DFT results

BEEF-vdW run on In4Rb4Po3Te (space group #8) (remark: doubtful: it includes the strain energy of another functional's geometry) finished: enthalpy of formation = -0.60 eV per atom
PBEsol run on CsPSSe2 (space group #71) (remark: doubtful) finished: CBM effective mass = 0.73 m_0
PBEsol run on Ru3CoNi2 (space group Cm), (010) surface, 5.2 Å film finished: net magnetic moment μ = 0.36 Bohr magnetons per atom
PET-OMat-S (machine-learned potential) run on InAlB2P4 (space group Pmm2), neutral In-on-Al antisite, 32-atom cell, from the pure elements finished: formation enthalpy = 1.32 eV
PBEsol run on BeSiP2 (space group I-42d) finished: VRH shear modulus G = 69.70 GPa, Young's modulus (Voigt–Reuss–Hill average) = 169.0 GPa, elastic stiffness constant C11 = 166.3 GPa, elastic stiffness constant C12 = 62.10 GPa, elastic stiffness constant C13 = 63.85 GPa, elastic stiffness constant C33 = 170.3 GPa
HSEsol run on BaScCuSe3 (space group P21/m) finished: computed band gap = 1.27 eV
OFR2 run on Nb3S4 (space group P63/m) finished: density of states N(E) averaged over approximately EF ± 0.4 eV = 0.442 states/eV per atom
DD-r2SCANH run on ordered MgSn0.5Si0.5N2 (space group #4) finished: computed widest DOS gap near the Fermi level EF = 4.430 eV, computed E_gap (HOMO-LUMO) = 4.430 eV